{"compound": "SrTe3O8", "space_group": "P42/m", "method": "r²SCAN", "net magnetization [μB per atom]": 0.00}
{"compound": "ZnAlON", "space_group": "Pna21", "method": "r²SCAN", "net magnetization [μB per atom]": 0.00}
{"compound": "KNa2", "space_group": "Fd-3m", "method": "r2SCAN+rVV10", "net magnetization [μB per atom]": 0.00}
{"compound": "MoSb2Se", "space_group": "P21/c", "method": "r2SCAN+rVV10", "net magnetization [μB per atom]": 0.00}
{"compound": "Ni2Pt3", "space_group": "P-1", "method": "r²SCAN", "net magnetization [μB per atom]": 0.58}
{"compound": "Fe4Zn5", "space_group": "I4/mmm", "method": "r²SCAN", "net magnetization [μB per atom]": 1.17}
{"compound": "Hg2Cd2ZnTe5", "space_group": "C2", "method": "r²SCAN", "net magnetization [μB per atom]": 0.00}
{"compound": "Au2Bi", "space_group": "Fd-3m", "method": "r2SCAN+rVV10", "net magnetization [μB per atom]": 0.00}
{"compound": "SrTa2O6", "space_group": "Pnma", "method": "r2SCANh", "net magnetization [μB per atom]": 0.00}
{"compound": "YBi15O24", "space_group": "P1", "method": "r2SCANh", "net magnetization [μB per atom]": 0.00}
{"compound": "Cu8Mg16In7MoSe32", "space_group": "P1", "method": "r2SCAN+rVV10", "net magnetization [μB per atom]": 0.00}
{"compound": "LiPr2Ir2", "space_group": "Immm", "method": "r²SCAN", "remark": "4f moments left out", "net magnetization [μB per atom]": 0.00}